Computed values

| crystal | space group | system | method | remark | result |
|---|---|---|---|---|---|
| Sn3O4 | P21/c, No. 14 | V_O migration, ion charge: -2, path: the easiest | r²SCAN+rVV10 on a learned potential's paths | - | E_mig 0.76 eV |
| rhombohedral Sb | R-3m | dilute W solute | r²SCAN+rVV10 | it replaces Sb | solution energy E_sol (elemental solute reference) 3.20 eV; dissolution energy at saturation 3.20 eV; ΔV -19.6 Å³ per solute atom; impurity moment μ_imp 1.8 μB |
| chalcopyrite ZnSnN2 | - | - | r2SCAN | - | energy above hull (E_hull) 8 meV per atom; atomisation energy per atom 3.66 eV atom⁻¹; density ρ 6.53 g/cm^3; formation energy with SOC -0.078 eV atom⁻¹ |
| Zr0.75Mn0.25Pt3 | Pm-3m, No. 221 | chemically disordered alloy | r2SCAN | - | heat of mixing -17.9 meV per atom; interaction parameter Ω -0.381 eV per shared site; net magnetic spin moment μ_spin 0.31 μB per atom; density ρ 17.35 g/cm^3; volume expansion relative to Vegard's rule 0.3 % |
| Eu5Pb3 (211) | I4/mcm, No. 140 | top layer Eu, then Eu and Eu | r2SCAN | - | surface relaxation Δz of the outer Eu atoms (relative to the slab center, outward positive) -0.24 Å |
| ordered MgSe0.8S0.2 | Immm, No. 71 | N_Se, Wyckoff 4j, x = 0.5, y = 0, z = 0.3 | r²SCAN with HSE06 band edges | further charges may be stable | acceptor ionization energy (0/−) 0.18 eV; (0/−) thermodynamic transition level below the conduction band edge 2.52 eV |
| SrCa2Se3 | P-3m1, No. 164 | La_Sr, at the chemical potential limit most favorable to the defect | r²SCAN+rVV10 with HSE06 band edges | - | midgap formation energy -0.75 eV |
| vysotskite (PdS) | P42/m | (100) surface, ending in 2 S over 3 Pd, from the bulk band edges | HSE06 | - | ionization potential 5.62 eV |